Simulation summary

1. SiH₃ adsorbed on the Ir(111)(2×2)-O surface with O in fcc hollows at 1/4 ML, adsorbed without dissociation, 0.98/nm²: r2SCAN+rVV10 (remark: at best metastable, as a reacted form is lower in r2SCAN+rVV10) minimum Si-Ir distance between adsorbate Si and surface Ir 2.39 Å, largest Si-H bond length change, adsorbed minus free molecule 0.007 Å